Simulation summary

Compound & Symmetry & Theory & Remark & Result \\
\hline
Ca2AsBr & R-3m & r2SCAN+rVV10 & - & lattice thermal conductivity along a at 300 K by the Boltzmann equation in r2SCAN 2.32 W/(m K); lattice thermal conductivity along b at 300 K by the Boltzmann equation in r2SCAN 2.32 W/(m K); lattice thermal conductivity along c at 300 K by the Boltzmann equation in r2SCAN 1.58 W/(m K); free path beyond which half of the heat is carried at 300 K by the Boltzmann equation in r2SCAN 7.6 nm; mean lattice thermal conductivity with one isotope of each element at 300 K by the Boltzmann equation in r2SCAN 2.09 W/(m K); share of the heat-carrying phonons' scattering that is by four-phonon collisions at 300 K by the Boltzmann equation in r2SCAN 19.6 % \\
trigonal Be$_{2}$MgAs$_{2}$ & P$\bar{3}$m1 & DFT-r2SCAN & - & lattice thermal conductivity along a at 300 K by the Boltzmann equation in r2SCAN 13.44 W/(m K); lattice thermal conductivity along b at 300 K by the Boltzmann equation in r2SCAN 13.44 W/(m K); lattice thermal conductivity along c at 300 K by the Boltzmann equation in r2SCAN 8.27 W/(m K); free path beyond which half of the heat is carried at 300 K by the Boltzmann equation in r2SCAN 23.4 nm; mean lattice thermal conductivity with one isotope of each element at 300 K by the Boltzmann equation in r2SCAN 11.84 W/(m K); share of the heat-carrying phonons' scattering that is by four-phonon collisions at 300 K by the Boltzmann equation in r2SCAN 13.9 % \\
Ruddlesden-Popper SnBa$_{2}$O$_{4}$ & I4/mmm & DFT-r2SCAN & - & lattice thermal conductivity along a at 300 K by the Boltzmann equation in r2SCAN 6.64 W/(m K); lattice thermal conductivity along b at 300 K by the Boltzmann equation in r2SCAN 6.64 W/(m K); lattice thermal conductivity along c at 300 K by the Boltzmann equation in r2SCAN 4.99 W/(m K); free path beyond which half of the heat is carried at 300 K by the Boltzmann equation in r2SCAN 42.7 nm; mean lattice thermal conductivity with one isotope of each element at 300 K by the Boltzmann equation in r2SCAN 6.12 W/(m K); share of the heat-carrying phonons' scattering that is by four-phonon collisions at 300 K by the Boltzmann equation in r2SCAN 8.6 % \\
rhombohedral LuNaO$_{2}$ & R$\bar{3}$m & DFT-r2SCAN & - & lattice thermal conductivity along a at 300 K by the Boltzmann equation in r2SCAN 13.82 W/(m K); lattice thermal conductivity along b at 300 K by the Boltzmann equation in r2SCAN 13.82 W/(m K); lattice thermal conductivity along c at 300 K by the Boltzmann equation in r2SCAN 5.05 W/(m K); free path beyond which half of the heat is carried at 300 K by the Boltzmann equation in r2SCAN 37.3 nm; mean lattice thermal conductivity with one isotope of each element at 300 K by the Boltzmann equation in r2SCAN 10.90 W/(m K); share of the heat-carrying phonons' scattering that is by four-phonon collisions at 300 K by the Boltzmann equation in r2SCAN 8.7 % \\
tetragonal SnBeP$_{2}$ & I$\bar{4}$2d & r2SCAN+rVV10 & - & lattice thermal conductivity along a at 300 K by the Boltzmann equation in r2SCAN 36.43 W/(m K); lattice thermal conductivity along b at 300 K by the Boltzmann equation in r2SCAN 36.43 W/(m K); lattice thermal conductivity along c at 300 K by the Boltzmann equation in r2SCAN 32.57 W/(m K); free path beyond which half of the heat is carried at 300 K by the Boltzmann equation in r2SCAN 414.6 nm; mean lattice thermal conductivity with one isotope of each element at 300 K by the Boltzmann equation in r2SCAN 41.46 W/(m K); share of the heat-carrying phonons' scattering that is by four-phonon collisions at 300 K by the Boltzmann equation in r2SCAN 7.0 % \\
nadorite (PbSbO$_{2}$Cl) & - & r2SCAN+rVV10 & - & lattice thermal conductivity along a at 300 K by the Boltzmann equation in r2SCAN 2.24 W/(m K); lattice thermal conductivity along b at 300 K by the Boltzmann equation in r2SCAN 1.11 W/(m K); lattice thermal conductivity along c at 300 K by the Boltzmann equation in r2SCAN 3.55 W/(m K); free path beyond which half of the heat is carried at 300 K by the Boltzmann equation in r2SCAN 9.2 nm; mean lattice thermal conductivity with one isotope of each element at 300 K by the Boltzmann equation in r2SCAN 2.31 W/(m K); share of the heat-carrying phonons' scattering that is by four-phonon collisions at 300 K by the Boltzmann equation in r2SCAN 9.5 % \\
tetragonal AlCu$_{2}$BSe$_{4}$ & I$\bar{4}$ & DFT-r2SCAN & - & lattice thermal conductivity along a at 300 K by the Boltzmann equation in r2SCAN 4.87 W/(m K); lattice thermal conductivity along b at 300 K by the Boltzmann equation in r2SCAN 4.87 W/(m K); lattice thermal conductivity along c at 300 K by the Boltzmann equation in r2SCAN 5.37 W/(m K); free path beyond which half of the heat is carried at 300 K by the Boltzmann equation in r2SCAN 112.2 nm; mean lattice thermal conductivity with one isotope of each element at 300 K by the Boltzmann equation in r2SCAN 5.12 W/(m K); share of the heat-carrying phonons' scattering that is by four-phonon collisions at 300 K by the Boltzmann equation in r2SCAN 8.6 % \\
half-Heusler BiNiEr & F$\bar{4}$3m & DFT-r2SCAN & - & lattice thermal conductivity along a at 300 K by the Boltzmann equation in r2SCAN 11.90 W/(m K); lattice thermal conductivity along b at 300 K by the Boltzmann equation in r2SCAN 11.90 W/(m K); lattice thermal conductivity along c at 300 K by the Boltzmann equation in r2SCAN 11.90 W/(m K); free path beyond which half of the heat is carried at 300 K by the Boltzmann equation in r2SCAN 36.9 nm; mean lattice thermal conductivity with one isotope of each element at 300 K by the Boltzmann equation in r2SCAN 12.02 W/(m K); share of the heat-carrying phonons' scattering that is by four-phonon collisions at 300 K by the Boltzmann equation in r2SCAN 6.7 % \\
K5NbO5 & Pbcm & DFT-r2SCAN & - & lattice thermal conductivity along a at 300 K by the Boltzmann equation in r2SCAN 1.00 W/(m K); lattice thermal conductivity along b at 300 K by the Boltzmann equation in r2SCAN 0.91 W/(m K); lattice thermal conductivity along c at 300 K by the Boltzmann equation in r2SCAN 1.12 W/(m K); free path beyond which half of the heat is carried at 300 K by the Boltzmann equation in r2SCAN 9.1 nm; mean lattice thermal conductivity with one isotope of each element at 300 K by the Boltzmann equation in r2SCAN 1.02 W/(m K); share of the heat-carrying phonons' scattering that is by four-phonon collisions at 300 K by the Boltzmann equation in r2SCAN 18.7 % \\
trigonal HfNiCl$_{6}$ & P$\bar{3}$1c & r2SCAN+rVV10 & without scattering by spins & lattice thermal conductivity along a at 300 K by the Boltzmann equation in r2SCAN 3.02 W/(m K); lattice thermal conductivity along b at 300 K by the Boltzmann equation in r2SCAN 3.02 W/(m K); lattice thermal conductivity along c at 300 K by the Boltzmann equation in r2SCAN 0.77 W/(m K); mean lattice thermal conductivity with one isotope of each element at 300 K by the Boltzmann equation in r2SCAN 2.29 W/(m K); lattice thermal conductivity in r2SCAN with dispersion forces at 300 K in the best direction 3.0 W/(m K) \\
tetragonal Zn$_{2}$CdCaSe$_{4}$ & I$\bar{4}$2m & r2SCAN+rVV10 & - & lattice thermal conductivity along a at 300 K by the Boltzmann equation in r2SCAN 2.84 W/(m K); lattice thermal conductivity along b at 300 K by the Boltzmann equation in r2SCAN 2.84 W/(m K); lattice thermal conductivity along c at 300 K by the Boltzmann equation in r2SCAN 1.90 W/(m K); free path beyond which half of the heat is carried at 300 K by the Boltzmann equation in r2SCAN 16.6 nm; mean lattice thermal conductivity with one isotope of each element at 300 K by the Boltzmann equation in r2SCAN 2.56 W/(m K); share of the heat-carrying phonons' scattering that is by four-phonon collisions at 300 K by the Boltzmann equation in r2SCAN 16.2 % \\
Ca2AlPN4 & P21/m & DFT-r2SCAN & - & lattice thermal conductivity along a at 300 K by the Boltzmann equation in r2SCAN 16.69 W/(m K); lattice thermal conductivity along b at 300 K by the Boltzmann equation in r2SCAN 15.48 W/(m K); lattice thermal conductivity along c at 300 K by the Boltzmann equation in r2SCAN 10.95 W/(m K); free path beyond which half of the heat is carried at 300 K by the Boltzmann equation in r2SCAN 39.3 nm; mean lattice thermal conductivity with one isotope of each element at 300 K by the Boltzmann equation in r2SCAN 14.41 W/(m K); share of the heat-carrying phonons' scattering that is by four-phonon collisions at 300 K by the Boltzmann equation in r2SCAN 10.6 % \\